1. rhombohedral YHg in R-3m, No. 166: LDA electronic density of states near the Fermi level (within about 0.2 eV) 0.835 states/eV per atom, average Fermi velocity 5.261 10⁵ m/s, GH 24.56 GPa, Hill Young's modulus EH 66.04 GPa, E − E(CsCl-type) 180.2 meV/atom, VRH Poisson's ratio 0.344
2. MgZnO2 in P3m1, at 6 GPa: GGA-PBEsol lattice constant a 3.232 Å, lattice constant c 5.028 Å, ρ 4.443 g/cm^3, mean distance to the closest neighbouring atom 1.946 Å, shortest bond length from O to its first coordination sphere 1.937 Å, longest O–neighbour distance in the first coordination sphere 1.962 Å